Simulation summary

Task: estimate the DFT (PBEsol) result for tetragonal LiNi₂P₂ [I4/mmm] (r2SCAN structure).
Answer: average carrier speed at the Fermi level 4.56 ×10⁵ m/s

Task: estimate the hybrid DFT (HSE06) result for orthorhombic AuClTe₂ [Cmcm] (r2SCAN structure, axes a < c < b) (remark: without dispersion, so weakly bound layers or chains may lie too far apart; its Fermi surface is small, so slight doping could change this greatly).
Answer: average carrier speed at the Fermi level 5.34 ×10⁵ m/s

Q: What does LAK give for orthorhombic CaZn₂ [Imma] (r2SCAN structure, axes a < b < c)?
A: The average carrier speed at the Fermi level is 6.97 ×10⁵ m/s.

Task: estimate the DFT (PBEsol) result for trigonal Ga₂H₂Sr [P3̄m1] (r2SCAN structure).
Answer: average carrier speed at the Fermi level 6.06 ×10⁵ m/s

Task: estimate the r2SCAN+SOC result for orthorhombic La₂SnZn₅ [Cmcm] (r2SCAN structure, axes a < c < b).
Answer: average carrier speed at the Fermi level 4.12 ×10⁵ m/s

Q: What does hybrid DFT (HSE06) give for tetragonal CuSb₂Y [P4/nmm] (r2SCAN structure)?
A: The average carrier speed at the Fermi level is 10.9 ×10⁵ m/s.

Task: estimate the DFT (PBEsol) result for trigonal Cu₂HfP₂ [P3̄m1] (r2SCAN structure).
Answer: average carrier speed at the Fermi level 6.36 ×10⁵ m/s

Q: What does hybrid DFT (HSE06) give for La7Ni3 [P63mc] (r2SCAN structure)?
A: The average carrier speed at the Fermi level is 2.51 ×10⁵ m/s.

Q: What does r2SCAN+SOC give for monoclinic CuZr₂ [C2/m] (r2SCAN structure, axes b < c < a)?
A: The average carrier speed at the Fermi level is 2.85 ×10⁵ m/s.

Q: What does hybrid DFT (HSE06) give for filled skutterudite Fe₄LaP₁₂ (r2SCAN structure)?
A: The average carrier speed at the Fermi level is 2.57 ×10⁵ m/s.

Q: What does hybrid DFT (HSE06) give for D019 Mg₃Sn (r2SCAN structure)?
A: The average carrier speed at the Fermi level is 9.68 ×10⁵ m/s.

Q: What does DFT (r2SCAN) give for Pb2P3O10 [Cm] (r2SCAN structure, axes c < a < b)?
A: The average carrier speed at the Fermi level is 1.89 ×10⁵ m/s.

Q: What does hybrid DFT (HSE06) give for CsCl-type CaTl (r2SCAN structure)?
A: The average carrier speed at the Fermi level is 12.0 ×10⁵ m/s.

Task: estimate the r2SCAN+SOC result for orthorhombic HfNiSi [Pnma] (r2SCAN structure, axes b < a < c).
Answer: average carrier speed at the Fermi level 2.73 ×10⁵ m/s

Task: estimate the r2SCAN+SOC result for rhombohedral AgInSe₂ [R3̄m] (r2SCAN structure) (remark: it has a gap, or nearly one, in some functional, so may be no metal; the lattice has imaginary phonons at 295 K in one or more functionals).
Answer: average carrier speed at the Fermi level 3.34 ×10⁵ m/s

Q: What does DFT (PBEsol) give for Pd3TlH [Pm-3m] (r2SCAN structure)?
A: The average carrier speed at the Fermi level is 6.72 ×10⁵ m/s.